DFT results

Task: estimate the transition-state theory on optB88-vdW//r²SCAN+rVV10 (no better than guessing on published processes) result for the initial uptake of bis(ethylcyclopentadienyl)ruthenium after the inhibitor benzotriazole (100 Pa; a layer with a one-molecule gap in each cell wherever it stays) on clean Ru(0001) vs. methylated amorphous SiO2 as a proxy for SiOCH, with Si-CH3 and OH densities of 2.8 and 1.4 nm⁻² (at 10 Pa precursor) (remark: r2SCAN+rVV10 missed its lab check on sticking probabilities; first steps on ideal surfaces, not a film's selectivity; one patch of a glass that a learned potential made; the limits are for a further step that takes 1 s or no time; the slab may have a lower form; this approach missed its lab check on selectivity; uptake on Ru(0001) may be too high; uptake on SiOCH may be too high).
Answer: lower limit of the common logarithm of the Ru(0001)-to-SiOCH uptake-rate ratio at 150 °C 14.4 and maximum log10 ratio of uptake rates, Ru(0001) over SiOCH, at 150 °C (upper bound) 18.1